According to rev-vdW-DF2, a Zr4Ru(101) slab (I4/m) (d_slab = 12.1 Å) has a vacuum work function of 3.46 eV.
According to r²SCAN, SrBi2HfS5O (P1) has a directional harmonic mean hole mass ⟨1/mh*⟩⁻¹ of 0.855 m₀ and a ΔH_mix relative to SrBi2HfO6 (R3) and SrBi2HfS6 (R3) of -16.26 meV/atom.
At the HSE06 level, an InGa2N2As(100) slab (Imm2) (d_slab = 3.4 Å) shows a calculated smallest valence-to-conduction band gap at the same k-point of 1.146 eV.
At the EAM (force field) level, a Pt7Ni2(11-20) slab (P-31m) (d_slab = 4.7 Å) shows a surface energy γ of 2.47 J/m^2.
According to PBEsol, Nb4AlC3 MAX phase has a mean density of states in a window of roughly ±0.4 eV centred on EF of 0.304 states/eV per atom.
At the PBEsol level, a RbIF(101) slab (I4/mmm) (d_slab = 8.1 Å) shows a calculated VBM–CBM gap of 1.55 eV.
According to r²SCAN, Ag9Cu9Al17In (R3m) has a length of lattice vector a of 8.605 Å and a length of lattice vector c of 25.82 Å.
According to r²SCAN, SrMg4O5 (C2/m) has a formation energy per atom of -2.88 eV atom⁻¹.
According to r²SCAN+rVV10, an YbNiAl(10-10) slab (P-62m) (d_slab = 17.1 Å) (remark: doubtful: it includes the strain energy of another functional's geometry) has a surface energy γ of 1.58 J/m^2.
At the SG4 level, a BaIrGa2(10-10) slab (P63/mmc) (d_slab = 11.1 Å) (remark: doubtful: it includes the strain energy of another functional's geometry) shows a surface energy γ of 1.09 J/m^2.
According to r²SCAN, a neutral P interstitial in Ba2Pd6SiP (R-3m) (cell size N_atoms = 30) has a mean density of states in a window of roughly ±0.4 eV centred on EF of 0.329 states/eV per atom.
According to LDA, an In-for-Ge substitution (site 1 of 6) in SnGe15 (P-42m) (3.33% In substitution) has a mean density of states in a window of roughly ±0.4 eV centred on EF of 0.104 states/eV per atom.
At the sX-LDA level, the (110) surface of Fr3FeF6 (Fm-3m) (6.8 Å film) shows a calculated VBM–CBM gap of 6.62 eV.
At the PET-OMat-S (machine-learned potential) level, MgScZr (I4mm) shows a GH of 28.02 GPa, a polycrystalline Young's modulus (Hill) of 71.57 GPa, a stiffness matrix element C11 of 98.56 GPa, a stiffness matrix element C12 of 21.57 GPa, a stiffness matrix element C13 of 45.65 GPa and a stiffness matrix element C33 of 61.87 GPa.
According to PET-OMAD-S (machine-learned potential), an Au4Ag3(010) slab (Immm) (d_slab = 10.2 Å) has a surface energy γ of 1.19 J/m^2.
According to MACE-MPA-0 (machine-learned potential), Ta2V2Cr3W5Mo4 (I-42m) has a formation energy per atom of 0.00 eV atom⁻¹.
According to LDA, the (101) surface of CaAu4Ag2 (I4/mmm) (4.3 Å film) has a mean density of states in a window of roughly ±0.2 eV centred on EF of 0.351 states/eV per atom.
According to MACE-MPA-0 (machine-learned potential), MnFe5Co2 (Cmm2) (remark: without LO-TO splitting) has a maximum zone-center phonon frequency (no LO-TO splitting) of 262 cm-1.
At the r²SCAN-L level, a Hf-for-In substitution in rock-salt indium phosphide (Fm-3m) (6.25% Hf substitution) shows a mean density of states in a window of roughly ±0.4 eV centred on EF of 0.425 states/eV per atom.
At the PBEsol level, a (110)-cut slab of TaPd2Zn (approximately 8 Å thick, with Co on the outermost Pd sites) shows a vacuum work function of 4.55 eV.
At the vdW-DF-cx level, Cl substituting for N (site 4 of 4) in TaNb6C3N4 (Cm) (1 in 12) shows a mean density of states in a window of roughly ±0.4 eV centred on EF of 0.435 states/eV per atom.
According to rMS-RPBEl, Zr2InN MAX phase has a mean density of states in a window of roughly ±0.4 eV centred on EF of 0.401 states/eV per atom.
According to r²SCAN+D3(BJ), At2BrCl5 (Cm) (remark: doubtful: it relaxed to a cell whose proportions differ from the given one's by over 8%) has a low-frequency dielectric constant of 8.8.
According to BEEF-vdW, KTlTe5 (Cm) has a calculated HOMO-LUMO energy gap ΔEHL of 0.104 eV.
At the SOGGA level, Sn3GeSi2 (I-4m2) shows a volume of 27.1 Å^3/atom.
At the r²SCAN level, AgTeO3 (P21/m) shows a length of lattice vector a of 5.484 Å, a unit cell dimension b of 7.413 Å and a length of lattice vector c of 6.940 Å.
According to HSE06, Ba2UMnO6 (Fm-3m) has a calculated HOMO-LUMO energy gap ΔEHL of 1.765 eV and a largest on-site spin moment of 4.067 Bohr magnetons.
At the HSE06 level, an ultrathin sheet of CaSn2Br6 (C2/m) (2-layer stack) shows an ionization potential of 7.08 eV.
According to PBEsol, ScTaCo2Bi2 (Pmn21) has a lowest zone-center optical phonon frequency (negative if imaginary) of 72.44 cm-1.
According to PBEsol, an In-for-Ag substitution in B2 LaAg (1 in every 16 substituted) has a mean density of states in a window of roughly ±0.4 eV centred on EF of 1.080 states/eV per atom.
According to sX-LDA, Ba2ZnSn (Fm-3m) has a calculated VBM–CBM gap of 0.00 eV.
According to HISS+SOC, a Hg2SeTe(100) slab (P-4m2) (d_slab = 15.7 Å) has an ionization potential of 5.43 eV.